Calculated properties

compound & symmetry & system & method & minimum effective mass of holes over all directions (HSE06 w/o SOC) [m₀] & HSE06 hole effective mass along the heaviest direction without SOC [m₀] & assured hole DOS mass m$_{dh}$ calculated with the HSE06 hybrid functional neglecting spin–orbit coupling [m₀] & hole Fermi surface complexity factor (HSE06, no SOC) & assured p-type complexity factor (non-SOC HSE06) & min[E$_{VB}$(k) − E_(VB−1)(k)] near the VBM (HSE06, SOC neglected) [eV] \\
\hline
CaHfN$_2$ (calcium hafnium nitride) & R$\bar{3}$m & carriers: holes & HSE06 hybrid DFT & 0.40 & 0.94 & 0.84 & 2.2 & 2.2 & 0.00 \\